Simulation summary

rev-vdW-DF2 predicts that neutral O_i in hexagonal boron phosphide (#187) (P-rich case, periodic cell with 36 atoms) has an energy of formation of -1.34 eV. LAK gives neutral V_N (next to 2 Ge, 1 Si and 1 Sn) in rhombohedral Ge3Sn2SiN8 (#166) (28-site supercell, all Δμ = 0 relative to the elemental phases) (remark: doubtful: it includes the strain energy of another functional's geometry) an energy of formation of 2.43 eV. PBE+D3 predicts that a neutral S vacancy in InGaSSe (P-6m2) (32-atom cell, from the pure elements) (remark: doubtful: it includes the strain energy of another functional's geometry) has an energy of formation of 2.19 eV. r2SCAN predicts that neutral Ga_Al in orthorhombic Ga2AlAs3 (#44) (30-site supercell, all Δμ = 0 relative to the elemental phases) (remark: doubtful: it includes the strain energy of another functional's geometry) has an energy of formation of 0.34 eV.